Formula & Symmetry & Theory & Remark & Result \\
\hline
Ca3Cu2Ge2P4 & P-3m1 & r2SCAN+rVV10 & - & average QTAIM atomic volume of Ca 13.2 Å3; average QTAIM atomic volume of Cu 15.4 Å3; average QTAIM atomic volume of Ge 23.9 Å3; average QTAIM atomic volume of P 26.3 Å3 \\
FePd6In & P4/mmm, tetragonal & r2SCAN meta-GGA & - & saturation magnetization 0.44 T; P(E_F) -29 % \\
AuAsTe & Cm & r2SCAN+rVV10 & - & arsenic electric field gradient (V_zz) 5.79 ×10²¹ V/m²; arsenic electric field gradient (EFG) asymmetry parameter 0.47; absolute value of the nuclear quadrupole coupling constant of arsenic 43.5 MHz; highest As NQR frequency 22.5 MHz; tellurium electric field gradient (V_zz) 16.9 ×10²¹ V/m²; tellurium electric field gradient (EFG) asymmetry parameter 0.67 \\
LaHTe & P-6m2 & r2SCAN meta-GGA & - & effective mass of electrons in the (001) plane 0.29 mₑ; electron effective mass along c 0.71 mₑ \\
NiAu2InO6 & C2/c, monoclinic & r2SCAN+U & - & E_f -0.81 eV atom⁻¹ \\
RhPd6Pt & P4/mmm, tetragonal & r2SCAN meta-GGA & - & shear modulus of elasticity 68.6 GPa; Young's modulus E 184 GPa; Poisson's ratio 0.34; mass density 13.1 g/cc; bulk modulus (K) 198 GPa; universal anisotropic index 0.96 \\
Ni12ZnSb3 & P4/mmm & r2SCAN meta-GGA & metallic, and in good metals electrons carry most of the heat & K/G 2.40; longitudinal sound velocity 5.50 km s⁻¹; speed of sound (transverse waves) 2.85 km s⁻¹; mean sound velocity v_m 3.19 km s⁻¹; Debye temperature T_D 413 K; minimum lattice thermal conductivity 1.2 W/m-K \\
Y5ScIn3 & P-62m, hexagonal & r2SCAN meta-GGA & - & magnetization M 0.30 Bohr magnetons per atom \\
Li3Sm2DySe6 & C2/m, monoclinic & r2SCAN meta-GGA & - & conduction-band effective mass 0.44 mₑ \\
V2FeCo & P4/mmm, tetragonal & r2SCAN meta-GGA & - & CIELAB lightness L* 79; CIELAB a* -1; b* -3; metric chroma C*_ab 3 \\
YMnInSe3 & P21/m, monoclinic & r2SCAN+rVV10 & - & average QTAIM atomic volume of Y 15.2 Å3; average QTAIM atomic volume of Mn 13.7 Å3; average QTAIM atomic volume of In 31.6 Å3; average QTAIM atomic volume of Se 34.9 Å3 \\
SrPtAl2Ge & I4mm, tetragonal & r2SCAN meta-GGA & - & mean atomic volume 20.1 A^3/atom \\
Rb3Ca2Cl2F5 & I4/mmm, tetragonal & r2SCAN meta-GGA & - & E_f -3.32 eV atom⁻¹ \\
Ba3Ce2(CO3)5F2 & C2/m, monoclinic & r2SCAN+U & - & C44 36.0 GPa; C55 26.2 GPa; C66 32.3 GPa; C15 1.1 GPa; C25 9.5 GPa; C35 2.0 GPa \\
Ti5Mo4Pd & P4/mmm, tetragonal & r2SCAN meta-GGA & - & volume-specific absorption cross-section σ_abs/V of a small sphere in H₂O (400–700 nm) 13 μm²/μm³; volume-specific absorption cross-section σ_abs/V of a small sphere in H₂O (700–1350 nm) 3.8 μm²/μm³ \\
PaTc2Al & P4/mmm, tetragonal & r2SCAN meta-GGA & - & absolute value of the nuclear quadrupole coupling constant of aluminum 3.62 MHz; highest Al NQR frequency 1.09 MHz \\
Zn2InSiAs4 & I-42m & r2SCAN meta-GGA & metallic, and in good metals electrons carry most of the heat & K/G 2.90; longitudinal sound velocity 4.39 km s⁻¹; speed of sound (transverse waves) 2.13 km s⁻¹; mean sound velocity v_m 2.40 km s⁻¹; Debye temperature T_D 250 K; minimum lattice thermal conductivity 0.59 W/m-K \\
Cs3Au2O4 & C2, monoclinic & HSE06 hybrid DFT & - & calculated band-gap energy 2.89 eV \\
In3CrS6 & R3, rhombohedral & r2SCAN meta-GGA & - & magnetization M 0.00 Bohr magnetons per atom \\
CdTiO3 & Pnma & r2SCAN meta-GGA & - & average QTAIM charge of Cd 1.36 e; average QTAIM charge of Ti 2.36 e; average QTAIM charge of O -1.24 e \\
Cs3TlMn2Cl8 & P-3m1 & r2SCAN+U+rVV10 & - & maximum spin moment within an atomic sphere 4.27 Bohr magnetons \\
K2Sc2Bi2S & I4/mmm, tetragonal & r2SCAN+rVV10 & - & DOS(E_F) (with SOC) 0.08 per eV per atom \\
Hf2ZrGaN & Cmcm, orthorhombic & r2SCAN meta-GGA & - & average interband ε₂ between 800 and 2500 nm 20 \\
cobaltous sulfate & Pnma, orthorhombic & r2SCAN+U & - & m_h* along c 6.2 mₑ; hole effective mass along a 6.9 mₑ; m_h* along b 13 mₑ \\